{"formula": "amorphous Ga-Zn-O with Ga:Zn = 1:2", "case": "Zn atom (bonded to 4 O at 1.90 to 2.06 Å), melt-quench model no. 6, without defects", "xc": "DFT-r2SCAN", "remark": "such values missed their lab check; a learned potential made the glass", "⁶⁷Zn quadrupole coupling C_Q (eQV_zz/h) [MHz]": 19.8, "electric-field-gradient (EFG) asymmetry η": 0.59}
{"formula": "amorphous In-Zn-O with In:Zn = 1:2", "case": "Zn atom (bonded to 4 O at 1.91 to 2.22 Å), melt-quench model no. 7, without defects", "xc": "HSE06 on r2SCAN geometries", "remark": "such values missed their lab check; a learned potential made the glass", "⁶⁷Zn quadrupole coupling C_Q (eQV_zz/h) [MHz]": 24.4}